Calculated properties

K2MgSnS4 [I-4] was studied in r2SCAN+rVV10 shifted to the HSE06 gap, where its refractive index at 589 nm (E ⊥ c) equals 2.15 and its index of refraction for c-polarized light (589 nm) equals 2.05.

Within r2SCAN shifted to the HSE06 gap, LiSi2B [P42/nmc] is found to have a refractive index at 589 nm (E ⊥ c) of 4.46 and an index of refraction for c-polarized light (589 nm) of 4.95.

Within r2SCAN shifted to the HSE06 gap, K2SrNb6Cl18 [R-3] is found to have a refractive index at 589 nm (E ⊥ c) of 1.95 and an index of refraction for c-polarized light (589 nm) of 2.06.

InGa₃N₄ [Cm] was studied in r2SCAN shifted to the HSE06 gap, where its refractive index at 589 nm at 16° to the c axis equals 2.48, its refractive index along the b axis at 589 nm equals 2.50 and its refractive index n at 44° from [100] (λ = 589 nm) equals 2.52.

C₁₄H₂₁NO₂S [P1] was studied in r2SCAN+rVV10 shifted to the HSE06 gap, where its refractive index at 589 nm at 46° to the c axis equals 1.58, its refractive index n at 29° from [100] (λ = 589 nm) equals 1.72 and its refractive index at 589 nm in a direction 39° from the b axis equals 1.76.

SrMg₂Bi₂ [I4/mmm] was studied in r2SCAN+rVV10 shifted to the HSE06 gap, where its refractive index at 589 nm (E ⊥ c) equals 4.54 and its index of refraction for c-polarized light (589 nm) equals 5.17.

RbLiSbCl₆ [P312] was studied in r2SCAN+rVV10 shifted to the HSE06 gap, where its refractive index at 589 nm (E ⊥ c) equals 1.91 and its index of refraction for c-polarized light (589 nm) equals 1.83.

InAlTeO₆ [P3̄1c] was studied in r2SCAN shifted to the HSE06 gap, where its refractive index at 589 nm (E ⊥ c) equals 1.93 and its index of refraction for c-polarized light (589 nm) equals 1.88.

CsCeTiS4 [P21/m] was studied in r2SCAN+rVV10 shifted to the HSE06 gap, where its refractive index at 589 nm approximately along c* equals 2.10, its refractive index along the b axis at 589 nm equals 2.13 and its refractive index n at 3° from [100] (λ = 589 nm) equals 2.24.

Within r2SCAN shifted to the HSE06 gap, MgP₂ [Pna2₁] is found to have a RI at 589 nm (along a) of 2.75, a refractive index along the b axis at 589 nm of 2.84 and an index of refraction for c-polarized light (589 nm) of 3.05.

Hf₃O₃N₂ [Cmcm] was studied in r2SCAN shifted to the HSE06 gap, where its RI at 589 nm (along a) equals 2.33, its refractive index along the b axis at 589 nm equals 2.18 and its index of refraction for c-polarized light (589 nm) equals 2.22.

Within r2SCAN shifted to the HSE06 gap, FeBeSi [Fdd2] is found to have a RI at 589 nm (along a) of 5.06, a refractive index along the b axis at 589 nm of 4.62 and an index of refraction for c-polarized light (589 nm) of 4.42.

TlInSnCl6 [P312] was studied in r2SCAN+rVV10 shifted to the HSE06 gap, where its refractive index at 589 nm (E ⊥ c) equals 1.99 and its index of refraction for c-polarized light (589 nm) equals 1.95.

Within r2SCAN+U+rVV10 shifted to the HSE06 gap, KTlMn₂Cl₆ [C2/c] is found to have a refractive index at 589 nm at 32° to the c axis of 1.76, a refractive index along the b axis at 589 nm of 1.77 and a refractive index n at 46° from [100] (λ = 589 nm) of 1.79.

Within r2SCAN shifted to the HSE06 gap, Sm₂H₄S [R3̄m] is found to have a refractive index at 589 nm (E ⊥ c) of 3.20 and an index of refraction for c-polarized light (589 nm) of 2.62.

CeHg₃Se₂F₆ [C2/m] was studied in r2SCAN+rVV10 shifted to the HSE06 gap, where its index of refraction for c-polarized light (589 nm) equals 2.17, its index of refraction for 589 nm light polarized perpendicular to the bc-plane equals 2.41 and its refractive index along the b axis at 589 nm equals 2.48.

Within r2SCAN+U shifted to the HSE06 gap, NiSb2O6 [P42/mnm] is found to have a refractive index at 589 nm (E ⊥ c) of 2.01 and an index of refraction for c-polarized light (589 nm) of 2.10.

Within r2SCAN+rVV10 shifted to the HSE06 gap, LiAgMgBr4 [Imma] is found to have a RI at 589 nm (along a) of 1.90, a refractive index along the b axis at 589 nm of 1.92 and an index of refraction for c-polarized light (589 nm) of 1.91.

Within r2SCAN+rVV10 shifted to the HSE06 gap, Cs4Ga2S5 [P-1] is found to have a refractive index at 589 nm in a direction 38° from the b axis of 2.00, a refractive index n at 28° from [100] (λ = 589 nm) of 2.04 and a refractive index at 589 nm at 37° to the c axis of 2.11.

Sr₃Ca₅Mn₇TiO₂₄ [Cm] was studied in r2SCAN+U shifted to the HSE06 gap, where its refractive index at 589 nm nearly normal to the bc plane equals 2.82, its refractive index along the b axis at 589 nm equals 2.82 and its refractive index at 589 nm at 4° to the c axis equals 2.87.

SiTe₂ [P2₁/c] was studied in r2SCAN+rVV10 shifted to the HSE06 gap, where its refractive index n at 36° from [100] (λ = 589 nm) equals 3.26, its refractive index along the b axis at 589 nm equals 3.36 and its refractive index at 589 nm at 42° to the c axis equals 3.50.

CeSI [Pbca] was studied in r2SCAN+rVV10 shifted to the HSE06 gap, where its RI at 589 nm (along a) equals 2.35, its refractive index along the b axis at 589 nm equals 2.29 and its index of refraction for c-polarized light (589 nm) equals 2.37.

Within r2SCAN shifted to the HSE06 gap, Y₆ZnSi₂S₁₄ [P3] is found to have a refractive index at 589 nm (E ⊥ c) of 2.67 and an index of refraction for c-polarized light (589 nm) of 2.66.

Within r2SCAN shifted to the HSE06 gap, CsGdMo₂O₈ [P2/c] is found to have a refractive index at 589 nm at 10° to the c axis of 1.99, a refractive index n at 13° from [100] (λ = 589 nm) of 2.02 and a refractive index along the b axis at 589 nm of 2.02.